DFT results

ordered Hf₀.₅Zr₀.₅NCl in C2/m, #12, two-dimensional (2D) nanosheet, 2 layers | rev-vdW-DF2 | effective mass of electrons: 0.61 m_e
ordered Na₀.₅Li₁.₅CO₃ in C2/m, #12 | GGA-PBEsol | effective mass of electrons: 0.79 m_e
ordered Mg₂TiSi₀.₅Ge₀.₅O₆ in R3, #146 | RPBE | effective mass of electrons: 1.60 m_e
Al₃As₂P in Cmc2₁, #36 | GGA-PBE (remark: doubtful) | effective mass of electrons: 0.32 m_e
ordered MgW₀.₅Mo₀.₅O₄ in C2, #5 | r²SCAN (remark: doubtful) | effective mass of electrons: 6.09 m_e
ordered BiSbSe₁.₅S₀.₅Te in Pm, #6, two-dimensional (2D) nanosheet, 2 layers | PBE+D3(BJ) | effective mass of electrons: 0.11 m_e
ordered AgAl₀.₅Ga₀.₅Te₂ in I4̄, #82 | GGA-PBE | effective mass of electrons: 0.07 m_e
GeSb₂Se₄ in R3m, #160 | rev-vdW-DF2 (remark: doubtful: the gap is so narrow that the bands may be inverted) | effective mass of electrons: 0.15 m_e
In2GaAl3P6 in Cm | rev-vdW-DF2 (remark: doubtful) | effective mass of electrons: 0.33 m_e
BiSbSe₃, two-dimensional (2D) nanosheet | PBE+D3(BJ) | effective mass of electrons: 0.12 m_e
Rb₂PdBiAs in Amm2, #38 | GGA-PBE | effective mass of electrons: 0.20 m_e
Hf2ZrTiO8 in I-4 | WC | effective mass of electrons: 2.92 m_e
ordered Al₀.₂₅In₀.₅Ga₀.₂₅N in Cm, #8 | r²SCAN | effective mass of electrons: 0.14 m_e
ordered MoS₀.₅Se₁.₅ in P2₁/m, #11, two-dimensional (2D) nanosheet, 1 layer | vdW-DF | effective mass of electrons: 0.61 m_e
NaNCO in Cm, #8 | SCAN | effective mass of electrons: 0.64 m_e
InGaSe2 in R3m | LDA (remark: doubtful: the gap is so narrow that the bands may be inverted) | effective mass of electrons: 0.06 m_e